According to r2SCAN+rVV10 with HSE06 band edges, a substitutional Co impurity at the Mo site in 3R-MoS2 (Δμ_i = 0 for all elements, relative to the elemental phases) (remark: not checked against measurements) has a formation energy with Fermi level in mid gap of 4.16 eV and a most stable charge with Fermi level in mid gap of -1 e. According to r2SCAN with HSE06 band edges, a substitutional Zr impurity at the Ga site in alpha-Ga2O3 (R-3c) (Δμ_i = 0 for all elements, relative to the elemental phases) (remark: not checked against measurements) has a formation energy with Fermi level in mid gap of -4.49 eV and a most stable charge with Fermi level in mid gap of 1 e. At the r2SCAN+rVV10 with HSE06 band edges level, a substitutional As impurity at the Ge site in Ge4Se3S (P-1) (chemically ordered alloy, 2i position bonded to 1 sulfur and 2 selenium atoms at 2.53 Å on average, referenced to the pure elemental phases) (remark: not checked against measurements) shows a formation energy with Fermi level in mid gap of 0.91 eV and a most stable charge with Fermi level in mid gap of 1 e. At the rev-vdW-DF2 with HSE06 band edges level, a substitutional C impurity at the Sb site in InSb (Δμ_i = 0 for all elements, relative to the elemental phases) (remark: an unsure finite-size correction; not checked against measurements) shows a formation energy with Fermi level in mid gap of 2.86 eV and a most stable charge with Fermi level in mid gap of -1 e. According to HSE06, Zr on Hf's site in 1T-HfS2 (P-3m1) (with the pure elements as reservoirs) (remark: a hybrid suits this metal reservoir poorly; not checked against measurements) has a formation energy with Fermi level in mid gap of 0.04 eV, a most stable charge with Fermi level in mid gap of 0.00 e and a formation energy with Fermi level at valence band top (charge 0) of 0.04 eV. According to rev-vdW-DF2 with HSE06 band edges, Ni on Be's site in wurtzite BeO (P63mc) (with the pure elements as reservoirs) (remark: not checked against measurements) has a formation energy with Fermi level in mid gap of 6.27 eV and a most stable charge with Fermi level in mid gap of 0.00 e. At the HSE06 level, a substitutional Zn impurity at the In site in bixbyite In2O3 (Wyckoff position 24d, 6 O neighbors, mean distance 2.19 Å, chemical potentials referenced to the elemental phases (Δμ_i = 0)) (remark: not checked against measurements) shows a formation energy with Fermi level in mid gap of 2.49 eV, a most stable charge with Fermi level in mid gap of -1 e, a formation energy with Fermi level at valence band top (charge +2) of 0.72 eV, a formation energy with Fermi level at valence band top (charge +1) of 1.47 eV and a formation energy with Fermi level at valence band top (charge -1) of 3.79 eV. According to r2SCAN+rVV10 with HSE06 band edges, a substitutional Mn impurity at the W site in 2H-WSe2 (Δμ_i = 0 for all elements, relative to the elemental phases) (remark: not checked against measurements) has a formation energy with Fermi level in mid gap of 1.37 eV and a most stable charge with Fermi level in mid gap of 0.00 e. At the rev-vdW-DF2 with HSE06 band edges level, a substitutional Sn impurity at the In site in InN (Δμ_i = 0 for all elements, relative to the elemental phases) (remark: an unsure finite-size correction; not checked against measurements) shows a formation energy with Fermi level in mid gap of -1.21 eV and a most stable charge with Fermi level in mid gap of 1 e. At the r2SCAN with HSE06 band edges level, a substitutional P impurity at the Si site in zircon (ZrSiO4) (Δμ_i = 0 for all elements, relative to the elemental phases) (remark: not checked against measurements) shows a formation energy with Fermi level in mid gap of 1.51 eV and a most stable charge with Fermi level in mid gap of 1 e. According to rev-vdW-DF2 with HSE06 band edges, a substitutional Cd impurity at the In site in InP (Δμ_i = 0 for all elements, relative to the elemental phases) (remark: not checked against measurements) has a formation energy with Fermi level in mid gap of 0.63 eV and a most stable charge with Fermi level in mid gap of -1 e. At the HSE06 level, La on Ti's site in rutile TiO2 (P42/mnm) (with the pure elements as reservoirs) (remark: a hybrid suits this metal reservoir poorly; not checked against measurements) shows a formation energy with Fermi level in mid gap of 2.37 eV, a most stable charge with Fermi level in mid gap of -1 e, a formation energy with Fermi level at valence band top (charge +1) of 2.07 eV and a formation energy with Fermi level at valence band top (charge -1) of 4.07 eV. According to rev-vdW-DF2 with HSE06 band edges, interstitial Li in Cu2O (Pn-3m) (with the pure elements as reservoirs) (remark: a lower state may be missing; not checked against measurements) has a formation energy with Fermi level in mid gap of -0.51 eV and a most stable charge with Fermi level in mid gap of 1 e. At the rev-vdW-DF2 with HSE06 band edges level, H on O's site in cubic Sc2O3 (Ia-3) (with the pure elements as reservoirs) (remark: not checked against measurements) shows a formation energy with Fermi level in mid gap of 4.24 eV and a most stable charge with Fermi level in mid gap of 1 e. According to r2SCAN+rVV10 with HSE06 band edges, a substitutional Hf impurity at the As site in monoclinic As2Se3 (P21/c) (occupying the 4e lattice site, which has 3 selenium nearest neighbours at 2.42 Å on average, with atoms exchanged with the pure elemental phases) (remark: not checked against measurements) has a formation energy with Fermi level in mid gap of -2.20 eV and a most stable charge with Fermi level in mid gap of 1 e. According to HSE06, P in an interstitial position in 3C-SiC (F-43m) (Δμ_i = 0 for all elements, relative to the elemental phases) (remark: a lower state may be missing; not checked against measurements) has a formation energy with Fermi level in mid gap of 8.07 eV, a most stable charge with Fermi level in mid gap of 2 e, a formation energy with Fermi level at valence band top (charge +2) of 5.84 eV, a formation energy with Fermi level at valence band top (charge +1) of 7.05 eV and a formation energy with Fermi level at valence band top (charge 0) of 8.88 eV. According to HSE06, a substitutional Si impurity at the Ta site in B-Ta2O5 (C2/c) (Δμ_i = 0 for all elements, relative to the elemental phases) (remark: a hybrid suits this metal reservoir poorly; not checked against measurements) has a formation energy with Fermi level in mid gap of 3.34 eV, a most stable charge with Fermi level in mid gap of -1 e, a formation energy with Fermi level at valence band top (charge +3) of -0.94 eV and a formation energy with Fermi level at valence band top (charge -1) of 5.72 eV. At the r2SCAN with HSE06 band edges level, F in an interstitial position in HfZrO4 (Cmmm) (Δμ_i = 0 for all elements, relative to the elemental phases) (remark: a lower state may be missing; not checked against measurements) shows a formation energy with Fermi level in mid gap of -1.33 eV and a most stable charge with Fermi level in mid gap of -1 e. According to rev-vdW-DF2 with HSE06 band edges, a substitutional Re impurity at the Hf site in HfO2 (Pca21) (Δμ_i = 0 for all elements, relative to the elemental phases) (remark: not checked against measurements) has a formation energy with Fermi level in mid gap of 7.94 eV and a most stable charge with Fermi level in mid gap of 1 e. According to rev-vdW-DF2 with HSE06 band edges, Bi on Ga's site in zinc-blende GaAs (F-43m) (with the pure elements as reservoirs) (remark: not checked against measurements) has a formation energy with Fermi level in mid gap of 2.45 eV and a most stable charge with Fermi level in mid gap of 1 e. According to HSE06, interstitial Ag in ZrO2 (P42/nmc) (with the pure elements as reservoirs) (remark: a lower state may be missing; not checked against measurements) has a formation energy with Fermi level in mid gap of 4.77 eV, a most stable charge with Fermi level in mid gap of 1 e, a formation energy with Fermi level at valence band top (charge +4) of -1.74 eV, a formation energy with Fermi level at valence band top (charge +3) of -0.93 eV, a formation energy with Fermi level at valence band top (charge +1) of 1.90 eV and a formation energy with Fermi level at valence band top (charge -1) of 12.10 eV. According to HSE06, a substitutional Re impurity at the Sn site in romarchite (SnO) (Δμ_i = 0 for all elements, relative to the elemental phases) (remark: an unsure finite-size correction; a hybrid suits this metal reservoir poorly; not checked against measurements) has a formation energy with Fermi level in mid gap of 3.20 eV, a most stable charge with Fermi level in mid gap of 0.00 e, a formation energy with Fermi level at valence band top (charge +1) of 3.11 eV and a formation energy with Fermi level at valence band top (charge 0) of 3.20 eV. At the HSE06 level, Mo in an interstitial position in AlAs (Δμ_i = 0 for all elements, relative to the elemental phases) (remark: a lower state may be missing; a hybrid suits this metal reservoir poorly; not checked against measurements) shows a formation energy with Fermi level in mid gap of 2.81 eV, a most stable charge with Fermi level in mid gap of 0.00 e, a formation energy with Fermi level at valence band top (charge +2) of 1.34 eV, a formation energy with Fermi level at valence band top (charge +1) of 1.78 eV and a formation energy with Fermi level at valence band top (charge 0) of 2.81 eV. At the HSE06 level, Mo on Ti's site in tetragonal PbTiO3 (P4mm) (with the pure elements as reservoirs) (remark: a hybrid suits this metal reservoir poorly; not checked against measurements) shows a formation energy with Fermi level in mid gap of 3.94 eV, a most stable charge with Fermi level in mid gap of 1 e, a formation energy with Fermi level at valence band top (charge +2) of 0.82 eV, a formation energy with Fermi level at valence band top (charge +1) of 2.36 eV and a formation energy with Fermi level at valence band top (charge 0) of 4.75 eV. According to HSE06, a substitutional I impurity at the Te site in rhombohedral Sb2Te3 (6c Wyckoff site, 3 Sb neighbors at an average of 3.00 Å, chemical potentials referenced to the elemental phases (Δμ_i = 0)) (remark: an unsure finite-size correction; not checked against measurements) has a formation energy with Fermi level in mid gap of 0.08 eV, a most stable charge with Fermi level in mid gap of 1 e and a formation energy with Fermi level at valence band top (charge +1) of -0.13 eV. At the HSE06 level, a substitutional K impurity at the Ga site in GaN (Δμ_i = 0 for all elements, relative to the elemental phases) (remark: not checked against measurements) shows a formation energy with Fermi level in mid gap of 6.88 eV, a most stable charge with Fermi level in mid gap of -2 e, a formation energy with Fermi level at valence band top (charge +1) of 6.72 eV, a formation energy with Fermi level at valence band top (charge 0) of 7.50 eV, a formation energy with Fermi level at valence band top (charge -1) of 8.57 eV and a formation energy with Fermi level at valence band top (charge -2) of 10.09 eV. According to HSE06, a substitutional P impurity at the N site in Si2CN4 (Aea2) (Wyckoff 8b, 1 × C at ⟨d⟩ = 1.21 Å, all Δμ = 0 relative to the elements) (remark: not checked against measurements) has a formation energy with Fermi level in mid gap of 2.71 eV, a most stable charge with Fermi level in mid gap of 0.00 e, a formation energy with Fermi level at valence band top (charge +2) of 0.47 eV, a formation energy with Fermi level at valence band top (charge +1) of 1.51 eV and a formation energy with Fermi level at valence band top (charge 0) of 2.71 eV. According to HSE06, interstitial Cr in beta-Si3N4 (P63/m) (with the pure elements as reservoirs) (remark: a lower state may be missing; a hybrid suits this metal reservoir poorly; not checked against measurements) has a formation energy with Fermi level in mid gap of 2.69 eV, a most stable charge with Fermi level in mid gap of 1 e, a formation energy with Fermi level at valence band top (charge +2) of -1.96 eV, a formation energy with Fermi level at valence band top (charge +1) of -0.19 eV, a formation energy with Fermi level at valence band top (charge -1) of 10.10 eV and a formation energy with Fermi level at valence band top (charge -3) of 20.79 eV. According to rev-vdW-DF2 with HSE06 band edges, B at a substitutional site in Si (Δμ_i = 0 for all elements, relative to the elemental phases) (remark: not checked against measurements) has a formation energy with Fermi level in mid gap of 0.51 eV and a most stable charge with Fermi level in mid gap of -1 e. According to HSE06, Cd on W's site in 2H-WS2 (P63/mmc) (with the pure elements as reservoirs) (remark: a hybrid suits this metal reservoir poorly; not checked against measurements) has a formation energy with Fermi level in mid gap of 5.77 eV, a most stable charge with Fermi level in mid gap of -1 e, a formation energy with Fermi level at valence band top (charge 0) of 6.25 eV, a formation energy with Fermi level at valence band top (charge -1) of 6.56 eV and a formation energy with Fermi level at valence band top (charge -2) of 7.67 eV. At the r2SCAN with HSE06 band edges level, a substitutional C impurity at the O site in trigonal YOF (at the chemical-potential limit giving the lowest formation energy, Δμ(C) = -0.14 eV, Δμ(O) = -5.94 eV (elemental references)) (remark: not checked against measurements) shows a formation energy with Fermi level in mid gap of 3.77 eV. According to HSE06, C on In's site in In3AlAs4 (P-43m) (an ordered alloy, with the pure elements as reservoirs) (remark: not checked against measurements) has a formation energy with Fermi level in mid gap of 4.83 eV, a most stable charge with Fermi level in mid gap of 1 e and a formation energy with Fermi level at valence band top (charge +1) of 4.32 eV.